{"formula": "zinc-blende boron nitride", "case": "C_B-Mg_B associate, charge -1, spin 1/2, about C1 symmetry, nucleus: B with 4 N at 1.54 to 1.59 Å, 2.55 Å from the atom with the most spin", "xc": "r2SCAN on HSE06 geometries", "remark": "this charge is never the stable one", "boron-11 quadrupole coupling constant (QCC) [MHz]": 0.31, "Voronoi spin population of the atom [electrons]": 0.019}